{"compound": "Ge", "space_group": "Fd-3m", "system": "cleavage through a sheet of Sn on Ge sites in the (111) plane, 1.79 Sn per nm² or 1 per 4 primitive cells of the plane, neutral cell, cut between atomic planes 2.46 Å apart", "method": "DFT-r2SCAN", "remark": "not checked against measurements", "change in unrelaxed cleavage energy per Sn atom with respect to the pristine crystal [eV]": -0.19, "ideal cleavage strength (rigid separation) [GPa]": 16.3, "relative change in peak traction with respect to the pure crystal [%]": -2.8}